Calculated properties

Formula & Space group & Case & Method & Remark & Result \\
\hline
cubic RuTi & Pm-3m, No. 221 & Rh diffusing by the vacancy mechanism, substituting for Ru, as a complex with a vacant Ru site & optB86b-vdW on r²SCAN geometries & not checked against measurements & solute-vacancy binding energy (positive if they attract) 0.07 eV \\
the reaction Al(CH2CHCH2)(CH3)2* → Al(CH3)2* + CH2CHCH2* on Al-terminated NiAl(100) & - & - & r²SCAN+rVV10//rev-vdW-DF2 & the same calculation in rev-vdW-DF2 missed its lab check; no saddle was found on the path; further bonds break past the saddle & energy of the proposed path's top above the adsorbed reactant 0.13 eV; energy of the proposed path's top relative to the gas-phase reactant -2.67 eV \\
a-Ga-Zn-O (cation ratio Ga:Zn = 2:1) & - & O atom (bonded to 2 Ga and 2 Zn; 2.73 Å from the defect) at an O vacancy holding one H (charge +1; as H on metal; the missing O was bonded to 2 Ga and 1 Zn; nearest metals Ga at 1.6 Å, Zn at 1.9 Å, Ga at 2.1 Å, Zn at 3.4 Å and Zn at 3.7 Å) & DFT (r2SCAN) & such values missed their lab check; a learned potential made the glass & quadrupole coupling C_Q of ¹⁷O 5.56 MHz; field-gradient asymmetry η 0.53 \\
wurtzite AlN with 8.33% Ca and 8.33% Ti on the cation sublattice & - & (0001) film, -2% biaxial strain, Al40Ca4Ti4N48 SQS cell, homogeneous polarization switching via the h-BN-like structure & r²SCAN+rVV10 & not checked against measurements & switching barrier 525.8 meV per formula unit; energy of the reversed state relative to the start, with the dopants left in place 14.7 meV per formula unit; spontaneous polarization (half the charge switched along c) 136.8 μC/cm² \\
monoclinic hafnia & P2_1/c, No. 14 & substitutional Sc impurity at the Hf site complexed with H at an interstitial site, charge -1, spin 1/2, about C1 symmetry, nucleus: O with 4 Hf at 2.11 to 2.28 Å, 2.19 Å from the atom with the most spin & PBEsol on HSE06 geometries & this charge is never the stable one & isotropic ¹⁷O hyperfine coupling a -4.46 MHz; axial ¹⁷O hyperfine coupling b (A∥ = a + 2b) -6.71 MHz; quadrupole coupling eQVzz/h of ¹⁷O -0.44 MHz; net spin on the atom (in its Voronoi cell) 0.071 electrons \\
gas-phase protolysis MoH2(EtCp)2 + N2H4 → MoH(NH2NH)(EtCp)2 + H2 & - & - & ωB97X-D3(BJ) & - & Mo-N distance (new bond in the first product) 2.04 Å; Mo-N Mayer bond order (new bond in the first product) 0.98; Hirshfeld charge on the Mo in the first product 0.46 e; H-H distance (new bond in the second product) 0.76 Å; H-H Mayer bond order (new bond in the second product) 1.00 \\
wurtzite aluminum nitride & - & substitutional Hf impurity at the Al site complexed with a substitutional O impurity at the N site, charge 0, atom: O with 3 Al at 1.79 to 2.03 Å and 1 Hf at 2.11 Å, part of the defect & HSE06 ΔSCF on r²SCAN geometries & such values missed their lab check & core-level O 1s binding-energy shift (relative to O on N's site at charge +1) -2.24 eV \\
the reaction MoO2Br2* → MoOBr2* + O* on Mo(321) precovered with 5.4 Al per nm² & - & 1.11 nm² cell & harmonic transition-state theory on rev-vdW-DF2 & this method missed its lab check on clean surfaces' barriers; may be too fast, as any rise to the separated fragments isn't counted & log10 of the reaction probability per collision from the gas (300 °C) 0.0 \\